Computed values

## c-Si, RTA, 300 K
r2SCAN + Boltzmann transport (3- and 4-phonon and isotope scattering) results
phonon frequency f_10 at 10% of the accumulated κ_ph: 0.83 THz
phonon frequency f_50 at 50% of the accumulated κ_ph: 2.9 THz
phonon frequency f_90 at 90% of the accumulated κ_ph: 6.7 THz

## amorphous SiO₂ with a surface OH density of 4.1 nm⁻², etch step (*O)SiF3 + H2O(g) + H2O(g) → *OH + H2O(g) + SiF3(OH)(g) (H2O breaking the last Si-O back bond, with a second H2O as the proton's relay; once the site has reacted with 2 HF), Si site with initial Si-F bond lengths of 1.56, 1.57 and 1.57 Å and Si-O of 1.60 Å, cleavage of the 1.60 Å bond, 1.45 nm² surface cell
r2SCAN+rVV10 results
remark: one patch of a glass that a learned potential made; one site of one small amorphous model; the surface is metastable, as it has a lower form
change in perpendicular dipole moment per cell from the starting surface to the end of the step (positive towards the vacuum, any evolved gas removed): 0.19 e Å

## TiSi2 (Fddd), jump of one host Si atom into a neighboring Si vacancy, 2.79 Å jump with fractional vector 0.5, -0.18, 0, with a the shortest axis and c the longest
PBEsol + a wind-force scattering model results
remark: the same calculation in r2SCAN missed its lab check; its sign is often wrong in transition metals
wind effective charge–resistivity product K for current along the hop direction (negative if the atom is pushed with the electrons): -273 uOhm cm

## PbHgCa (P6₃/mmc), r2SCAN lattice parameters and atomic positions
HSE06 hybrid DFT results
average Fermi velocity: 8.89 ×10⁵ m/s